Calculated properties

1. SrCa₅O₆ (space group P3̄m1): r²SCAN enthalpy of formation -3.2 eV per atom
2. LaAl₁₂(111) (space group I4/mmm): r²SCAN specific surface energy 0.9 J/m²
3. Gd₂NiRh (space group Pmc2₁): r²SCAN density ρ 9.42 g/cc, formation energy ΔEcp relative to the most competing phases 16 meV/atom, cohesive energy Ec 5.08 eV per atom, density of states at the Fermi level 0.53 per eV per atom
4. FeCo₃B₄ (space group Pm), dilute limit of As doping: r²SCAN ΔH_sol(As) 3.15 eV, enthalpy of solution of As at saturation 3.45 eV, As solute misfit volume ΔV 10.6 Å³